DFT results

At the r2SCAN+rVV10 level, C10H18MnN2O8 in P21/c shows a formation energy per atom of -0.56 eV per atom.
According to DFT (r2SCAN), Zr2AuGa3 in Cm has an average volume per atom of 17.9 Å^3/atom.